Simulation summary

the N-terminated rock-salt TaN(111) / CsCl-type RuAl(110) junction, listed from the bottom up, matched at 12:8 surface cells, strained by up to 2.2%, each crystal's close-packed rows turned from the last one's by 8°; DFT-PBEsol (remark: the same calculation in r2SCAN missed its lab check; an idealized interface; a layer is distorted or partly rebuilt; this functional has a lower form; counted to the lower form of the bare face); work of adhesion (between the lower TaN and the upper RuAl): 1.62 J/m²